dissociation of adsorbed CH3OH to adsorbed CH3O and H on Ir(111) with 1.9 preadsorbed acetylacetonate ligands per nm², 1.61 nm² cell, acac: acetylacetonate | harmonic transition-state theory on optB88-vdW//rev-vdW-DF2 (remark: the same calculation in rev-vdW-DF2 missed its lab check on clean surfaces' barriers; the barrier may be too high, as the path starts above the reactants' lowest state; any barrier to entering the layer is left out) | log10 of the reactive sticking coefficient at 300 °C, neglecting site blocking by the layer: -2.3